Computed values

PBE gives a neutral Si vacancy in ZnSiN2 (P3m1) (36-atom cell) (remark: doubtful: the moment doesn't fit the electron count, so bands are partly filled on this k-mesh) a total magnetization of the cell of 2.222 Bohr magnetons and a maximum local spin moment of 0.674 Bohr magnetons.
PBE gives mercury indium selenide (HgIn2Se4) (C2, #5) an electron effective mass m* of 0.10 mₑ.
AM05 gives ordered Cd0.5Hg0.5Se0.5Te0.5 (R3m, #160) an atomic volume of 32.1 Å³/atom.
PBEsol gives the (10-10) facet of CoNi2O3 (P-3m1, #164) (5.0 Å thick film) a magnetic moment per atom of 0.48 μB per atom.